Computed values

Calculations on Ga3NAs2 (P3m1) (at 6 GPa) with DFT (PBEsol) yield a volume change of -6.106 %.
Calculations on Pt2AuZn3 (P4/mmm) (at 1.5 GPa) with DFT (r2SCAN) yield a volume change of -0.870 %.